DFT results

* Lu2ZnS4 (space group Fd-3m): PET-OMat-S+D3(BJ) (machine-learned potential) (remark: without LO-TO splitting) ω_max(Γ) 359 cm⁻¹